Crystal	Symmetry	Method	Site moments (Nb) [μB]	Site moments (Fe) [μB]	Site moments (Ru) [μB]
NbFe4Ru	F-43m, No. 216	r²SCAN	-0.56	2.73	1.41